B1 InN
functional: PBEsol+SOC
DOS near EF (about ±0.4 eV): 0.031 states/eV per atom

AlGaP2 (P-4m2)
functional: PET-OMat-S (machine-learned potential)
E_form: -0.52 eV/atom

ordered Hf0.75Ti0.25 (Pm-3m)
functional: DFT-PBE
compression modulus: 103 GPa

Ti (P6/mmm)
functional: DFT-PBEsol
remark: without LO-TO splitting
ω_max(Γ): 224 cm⁻¹